Computed values

crystal & system & method & remark & result \\
\hline
cleavage of CH$_{3}$C(O)CC(CH$_{3}$)O* into CH$_{3}$CCC(CH$_{3}$)O* and O* on RhAl(110) with Al/Rh termination and 5.9 preadsorbed O per nm² & 1.01 nm² of surface per periodic cell & rev-vdW-DF2 & the surface itself rearranges & C-O bond length in the transition state (breaking bond) 1.79 angstrom; magnitude of the TS imaginary frequency with the slab atoms held fixed 374 cm⁻¹; q$_{Bader}$(ads) at the TS -1.99 e; ΔE$_{ZPE}$‡ for the forward reaction -0.07 eV \\
amorphous In-Ga-Zn oxide (In:Ga:Zn = 3:2:1) & In atom (bonded to 5 O; 3.94 Å from the defect) at an O vacancy holding one H (charge -1; as H on metal; the missing O was bonded to 2 In, 1 Ga and 1 Zn; nearest metals Ga at 1.6 Å, In at 2.1 Å, In at 2.2 Å, Zn at 2.9 Å and Zn at 3.0 Å) & DFT-r2SCAN & not checked against measurements; a learned potential made the glass; it may ionize in a larger cell; metals trap two of the electrons, and in HSE06 such forms are almost never as stable as charge +1; without the cell's charged background, about 0.2 eV higher per unit of positive charge; with the core hole its sign may differ & initial-state chemical shift of the In 1s binding energy from its mean in the defect-free film 0.45 eV; initial-state In 1s core-level shift (CLS) from the same atom's binding energy in the pristine structure 0.03 eV \\